compound, symmetry, case, method, remark, ⁷⁵As principal hyperfine coupling constant of smallest magnitude [MHz], "principal HFCC A(⁷⁵As), intermediate in magnitude [MHz]", ⁷⁵As A-tensor principal value A_3 (ordered by increasing magnitude) [MHz]
zinc blende gallium arsenide, #216, "N_As–H_i, charge 0, spin 1/2, about C3v symmetry, nucleus: As with 4 Ga at 2.45 to 2.48 Å, 8.4 Å from the atom with the most spin, mean of 6 alike", hybrid DFT (HSE06), the isotropic part lacks core polarization; in a test radical the isotropic part was over 25% off the all-electron value, 3.25, 3.32, 4.21
rutile germanium dioxide, -, "As_Ge–As_Ge, charge +1, spin 1/2, about C2v symmetry, nucleus: As with 6 O at 1.81 to 1.87 Å, part of the defect, 2.95 Å from the atom with the most spin", hybrid DFT (HSE06), this charge is never the stable one; the isotropic part lacks core polarization; in a test radical the isotropic part was over 25% off the all-electron value, 369, 369, 371